Simulation summary

We ran transition-state theory on r2SCAN+rVV10 on H2O adsorbed on a full inhibitor layer of HCOOH (bound by HCOOH + OH* → CHO2* + H2O; 6.7 per nm²) on amorphous HfO2 with 6.7 OH per nm² (1.19 nm² cell, gas at 10 Pa) (remark: this method missed its lab check on layers' densities and losses; one patch of a glass that a learned potential made) and found that its log10 θ<sub>eq</sub> of the intact molecule at 250 °C, neglecting reactions is -5.4. We ran transition-state theory on r2SCAN+rVV10 on tricarbonyl(trimethylenemethane)ruthenium adsorbed on a full inhibitor layer of butanal (bound by butanal → C4H7O* + ½ H2; 4.0 per nm²), less one molecule per cell, on bare tungsten(110) (1.48 nm² cell, gas at 10 Pa) (remark: not checked against measurements; it binds more strongly between the inhibitors; with estimated vibrations) and found that its log10 θ<sub>eq</sub> of the intact molecule at 250 °C, neglecting reactions is -5.2. When tris(tert-butoxy)(hydroxy)silane adsorbed on a full inhibitor layer of (dimethylamino)trimethylsilane (bound by SiMe3(NMe2) + H* → SiC3H9* + C2H7N; 2.8 per nm²) on amorphous SiO<sub>2</sub> with 4.1 OH per 100 Å² of surface (1.45 nm² cell, gas at 10 Pa) is calculated with transition-state theory on r2SCAN+rVV10 (remark: not checked against measurements; one patch of a glass that a learned potential made; the slab has a lower form; with estimated vibrations), the log10 θ<sub>eq</sub> of the intact molecule at 250 °C, neglecting reactions is -9.5. We ran transition-state theory on rev-vdW-DF2//r2SCAN+rVV10 on dicarbonyl(cyclopentadienyl)(ethyl)ruthenium adsorbed on a full inhibitor layer of bis(dimethylamino)dimethylsilane (bound by SiMe2(NMe2)2 → SiC4H12N* + C2H6N*; 1.1 per nm²) on clean TiN(100) (1.78 nm² cell, gas at 10 Pa) (remark: not checked against measurements; its electronic state is in doubt; with estimated vibrations) and found that its log10 θ<sub>eq</sub> of the intact molecule at 250 °C, neglecting reactions is -8.2. When tetrakis(ethylmethylamido)hafnium adsorbed on Ru(0001) with 1 ML of H in fcc hollow sites (1.01 nm² cell, gas at 10 Pa) is calculated with transition-state theory on rev-vdW-DF2//r2SCAN+rVV10 (remark: not checked against measurements; another reaction may be faster; crowded by its periodic images), the log10 θ<sub>eq</sub> of the intact molecule at 250 °C, neglecting reactions is -5.9.